## Bi4O5Cl2 [P21/c], (100) surface
r2SCAN+rVV10 results
ionisation energy: 7.08 eV